Simulation summary

Calculations on an O vacancy in the near-interface region of crystalline monoclinic ZrO2(001) on amorphous SiO2 (3.5 Å from interface 2 on the m-ZrO2 side, 3-fold Zr-coordinated site) with r2SCAN (remark: one site in one model; the defect moves or rebonds away from this site; a nearby site is lower; a lower state of another sort isn't counted; the same calculation in HSE06 missed its lab check) yield a trap level Et(+2/+1) above EV of monoclinic ZrO2 of 3.27 eV.